{"compound": "a-InGaZnO₄ cooled at a rate of 3 × 10¹² K/s", "system": "O atom (bonded to 2 In and 1 Zn at 2.06 to 2.11 Å), no defects, quench #1", "method": "r2SCAN with semicore states", "remark": "such values missed their lab check; a learned potential made the glass", "nuclear quadrupole coupling constant C_Q of ¹⁷O [MHz]": 5.74}
{"compound": "amorphous In-Ga-Zn-O (In:Ga:Zn = 4:2:3)", "system": "O atom (bonded to 1 In, 1 Ga and 1 Zn at 1.89 to 2.10 Å), no defects, quench #5", "method": "r2SCAN with semicore states", "remark": "such values missed their lab check; a learned potential made the glass", "nuclear quadrupole coupling constant C_Q of ¹⁷O [MHz]": 4.98}